Simulation summary

[r²SCAN] Sc2O (P6_3mc) (remark: doubtful): electron-phonon resistivity at 300 K = 127.7 μΩ cm
[PBEsol] ZrNiSi2 (P4mm): electron-phonon resistivity at 300 K = 22.2 μΩ cm
[r²SCAN] Hf2GaC (R3m): electron-phonon resistivity at 300 K = 19.7 μΩ cm
[r²SCAN] CaRuCuSi2 (I-4m2): electron-phonon resistivity at 300 K = 22.6 μΩ cm